Computed values

Compound & Space group & Case & Theory & Remark & Result & measured \\
\hline
Sb$_{3}$AgSn & Cm & on the lattice of In3AgSn & GGA-PBE & - & density of states within about 0.2 eV of the Fermi energy 0.556 states/eV per atom & - \\
Pb2HfTiO6 & P4mm & +1.6% biaxial strain in the (001) plane, other dimensions held & GGA-PBEsol & doubtful & conduction-band effective mass 0.87 mₑ & - \\
rutile germanium dioxide & - & - & GGA-PBEsol & - & theoretical minimum direct band gap 1.022 eV & band gap 4.68 eV (rutile) \\
SnHf & Pm-3m & - & WC & doubtful: it includes the strain energy of another functional's geometry & energy relative to the P213 phase 203.7 meV/atom & - \\
ZrHfSe$_{4}$ & - & 2D slab & LDA & - & CBM depth below vacuum 5.36 eV & - \\
Cu$_{2}$NiCo & P3m1 & -2.4% biaxial strain in the (0001) plane, other dimensions held & GGA-PBEsol & - & average nearest-neighbor distance 2.412 Å; minimum first-shell distance around Cu 2.421 Å; longest center-to-vertex distance in the Cu coordination polyhedron 2.522 Å & - \\
Cd2HgSeTe2 & I-4m2 & - & GGA-PBEsol & - & average volume per atom 32.3 Å³/atom & - \\
InGaAsBi & Pmm2 & +1.2% biaxial strain in the (100) plane & GGA-PBE & - & lattice parameter a 4.360 Å; lattice parameter b 4.527 Å; unit-cell parameter c 6.459 Å; volumetric mass density 6.100 g cm⁻³; average nearest-neighbor distance 2.669 Å; minimum first-shell distance around As 2.585 Å & - \\